DFT results

* monoclinic Ag4 Cu3 (001) surface (space group C2/m), 7.5 Å film: vdW-DF-cx (remark: doubtful) density of states within about 0.2 eV of the Fermi level 0.304 states/eV per atom
* orthorhombic C2 Hf1 Ta2 (010) surface (space group Immm), 6.5 Å film: r2SCAN+D3(BJ)+SOC density of states within about 0.2 eV of the Fermi level 0.396 states/eV per atom
* monoclinic Ag3 Au2 (space group C2/m): DFT (PBEsol) density of states within about 0.2 eV of the Fermi level 0.260 states/eV per atom, shear modulus (Hill average) 34.11 GPa, Young's modulus (Hill average) 94.67 GPa, Poisson's ratio (Hill average) 0.388, longitudinal speed of sound in a polycrystal 3.617 km/s, transverse speed of sound in a polycrystal 1.549 km/s
* cubic Ba1 Bi3 (311) surface (space group Pm3̄m), 7.6 Å film: r2SCAN+SOC (remark: doubtful) density of states within about 0.2 eV of the Fermi level 0.539 states/eV per atom
* orthorhombic Rh3 Sb4 Sr2 (space group Fmmm): DFT (r2SCAN) density of states within about 0.2 eV of the Fermi level 0.580 states/eV per atom
* SrCaRhGa (space group R3m), (11-20) surface, 6.4 Å film: DFT (r2SCAN) density of states within about 0.2 eV of the Fermi level 0.770 states/eV per atom
* rhombohedral Au2 Cu1 Sr1 (101̄0) surface (space group R3̄m), 3.8 Å film: DFT (r2SCAN) (remark: doubtful) density of states within about 0.2 eV of the Fermi level 0.547 states/eV per atom
* tetragonal Co1 Ga2 (100) surface (space group I4/mmm), 7.9 Å film: r2SCAN+rVV10 density of states within about 0.2 eV of the Fermi level 0.649 states/eV per atom
* cubic Ir1 La2 Pd1 (space group Fm3̄m): r2SCAN-L density of states within about 0.2 eV of the Fermi level 0.615 states/eV per atom, mean Fermi velocity 5.430 10⁵ m/s
* trigonal Mo1 Ta3 W2 (112̄0) surface (space group P3m1), 9.1 Å film: rev-vdW-DF2 (remark: doubtful) density of states within about 0.2 eV of the Fermi level 0.803 states/eV per atom
* trigonal Ag1 Al2 Au2 La1 (112̄0) surface (space group P3̄m1), 11.0 Å film: rev-vdW-DF2 density of states within about 0.2 eV of the Fermi level 0.513 states/eV per atom
* tetragonal ordered Hf₀.₂₅Zr₀.₂₅Ti₀.₅N (110) surface (space group P4mm), 4.4 Å film: MS-B86bl density of states within about 0.2 eV of the Fermi level 0.469 states/eV per atom
* monoclinic P1 S2 Se3 Y6 (010) surface (space group C2/m), 5.9 Å film: hybrid DFT (HSE06) (remark: doubtful) density of states within about 0.2 eV of the Fermi level 0.395 states/eV per atom
* monoclinic Ge2 P1 Sc6 Te3 (010) surface (space group C2/m), 5.9 Å film: DFT (r2SCAN) density of states within about 0.2 eV of the Fermi level 0.776 states/eV per atom
* orthorhombic Au1 Ga2 Sn1 Sr1 (010) surface (space group Imm2), 9.3 Å film: mBEEF (remark: doubtful) density of states within about 0.2 eV of the Fermi level 0.444 states/eV per atom
* monoclinic Ni1 Pd1 Sn1 (010) surface (space group P2₁/m), 9.4 Å film: DFT (r2SCAN) density of states within about 0.2 eV of the Fermi level 0.545 states/eV per atom
* orthorhombic In1 Mg1 Ni1 (010) surface (space group Pnma), 10.7 Å film: DFT (PBEsol) density of states within about 0.2 eV of the Fermi level 0.513 states/eV per atom
* tetragonal N4 Sc1 Zr4 (001) surface (space group I4/m), 4.5 Å film: DFT (PBEsol) density of states within about 0.2 eV of the Fermi level 0.391 states/eV per atom
* tetragonal In5 Rh2 Zn1 (001) surface (space group P4₂/m), 10.7 Å film: hybrid DFT (HSE06) density of states within about 0.2 eV of the Fermi level 0.353 states/eV per atom
* monoclinic Ag4 In5 (space group C2/m): DFT (PBEsol) density of states within about 0.2 eV of the Fermi level 0.338 states/eV per atom
* cubic Co1 Ru1 Sc2 (110) surface (space group Fm3̄m), 11.0 Å film: DFT (PBEsol) density of states within about 0.2 eV of the Fermi level 0.848 states/eV per atom
* hexagonal Ir3 Zn1 (112̄0) surface (space group P6̄m2), 5.4 Å film: DFT (LDA) density of states within about 0.2 eV of the Fermi level 1.254 states/eV per atom
* tetragonal As2 Cr1 Cu1 Sr1 (100) surface (space group I4̄m2), 6.0 Å film: hybrid DFT (HSE06) density of states within about 0.2 eV of the Fermi level 0.259 states/eV per atom, spin polarisation near the Fermi level 81.96 %, largest spin moment on one atom 3.499 μB
* V4WRu, (110) film, about 8 Å thick, with Fe for the outermost Ru: hybrid DFT (HSE06) density of states within about 0.2 eV of the Fermi level 0.614 states/eV per atom